Simulation summary

| compound | space group | measured | method | result |
|---|---|---|---|---|
| Zn₃Sb₂ (trizinc diantimonide) | P-42₁m | - | HSE06 | calculated band gap 0.0 eV |
| SnTe₈Ti₄ | F-43m | - | r2SCAN+rVV10 | states at the Fermi level per eV per atom of its element (Ti 3d) 1.16; states at the Fermi level per eV per atom of its element (Sn 5s) 0.12; states at the Fermi level per eV per atom of its element (Sn 5p) 0.11; states at the Fermi level per eV per atom of its element (Te 5s) 0.009; states at the Fermi level per eV per atom of its element (Te 5p) 0.082 |
| luzonite-type Ga₀.₇₅Al₀.₂₅As | - | Ga0.75Al0.25As (alloy, F-43m): band gap 1.81 eV (film, 300 K, direct, reflectivity) | HSE06 | calculated least direct gap 1.66 eV; calculated band gap with spin-orbit coupling 1.55 eV; calculated least direct gap with spin-orbit coupling 1.55 eV |
| HfRb₂Se₆Y₂ | C2/m | - | r2SCAN+rVV10 | field gradient Vzz (Hf) 1.68 ×10²¹ V/m²; field gradient's asymmetry (Hf) 0.89; quadrupole coupling size (Hf) 137 MHz; highest NQR line (Hf) 26.8 MHz |